Simulation summary

Formula & Space group & Case & Theory & Remark & Result & experiment \\
\hline
Y2NiZn & P4/mmm & (110) face, 7.2 Å thick & GGA-PBEsol & - & N(E) within ~0.2 eV of EF 0.825 states/eV per atom & - \\
V2W & P-3m1 & (10-10) face, 7.3 Å thick & SevenNet-l3i5 (machine-learned potential) & - & specific surface energy 3.11 J/m2 & - \\
AgAl & Fd-3m & (001) face, 10.0 Å thick & HSE & - & calculated bandgap 0.00 eV & - \\
ordered Hf0.5Zr0.5IrNi & Pm & - & r2SCAN-L & doubtful: it includes the strain energy of another functional's geometry & enthalpy of mixing ΔH_mix from the Cmcm end members HfIrNi and ZrIrNi 1.071 meV per atom & - \\
ZrSc2Pt3Zn3 & Amm2 & - & LDA & - & heat of formation -0.89 eV per atom & - \\
Ag2Cu5 & I4/mmm & (100) face, 5.5 Å thick & HSE & - & E_vac − EF 4.32 eV & - \\
Cs2SrSn2S4 & C2/m & - & LDA & - & bulk modulus B0 29 GPa & - \\
U2Ni2Sn & P4/mbm & (100) surface, 10.0 Å film & GGA-PBEsol & - & N(E) within ~0.2 eV of EF 1.825 states/eV per atom; spin polarization ratio near the Fermi energy 44.85 %; highest spin moment of any atom 1.178 μB & - \\
RuNi7 & Fm-3m & Cu(Ru), 1-in-4 replacement & r2SCAN+rVV10 & - & N(E) within ~0.4 eV of EF 1.048 states/eV per atom; spin polarization ratio near the Fermi energy -60.87 %; total magnetization of the cell 25.68 μB; highest spin moment of any atom 1.443 μB & - \\
InAl5P3Sb3 & P3m1 & Cd(In), 1-in-4 replacement & r2SCAN+rVV10 & doubtful: the moment doesn't fit the electron count, so bands are partly filled on this k-mesh & total magnetization of the cell 0.555 μB; highest spin moment of any atom 0.082 μB & - \\
aluminum arsenide & P42/mnm & Sb(As), 1-in-16 replacement & r2SCAN+D3(BJ) & - & calculated maximum bandgap in the neighbourhood of the Fermi energy 1.672 eV; calculated HOMO-LUMO gap 1.672 eV & undoped AlAs (F-43m): band gap 2.16 eV (approximate) \\
Cd2OSe & I-42d & Cu(Cd), 1-in-16 replacement & HSE & - & calculated maximum bandgap in the neighbourhood of the Fermi energy 0.916 eV; calculated HOMO-LUMO gap 0.916 eV; total magnetization of the cell 1 μB; highest spin moment of any atom 0.574 μB & - \\
Cu2ZnGeTe4 & I-4 & Cr substituting for Ge, 1 in 4 & r²SCAN & - & cell length a 6.028 Å; lattice parameter c 11.94 Å; mean dopant–neighbour distance over the 4 closest atoms 2.628 Å; change in average atomic volume -0.317 % & - \\
Rh2PtSn & P4/mmm & neutral Vac(Sn), 32-atom supercell & r²SCAN & - & average outward displacement of the defect's nearest neighbors -0.044 Å; maximum host-atom displacement 0.066 Å & - \\
BaNd2CoO5 & Immm & - & GGA-PBEsol & - & magnetic moment per atom 0.88 μB per atom & - \\
Sc2AlN3 & I4/mmm & - & evGW0@r2SCAN & - & calculated bandgap 1.15 eV & - \\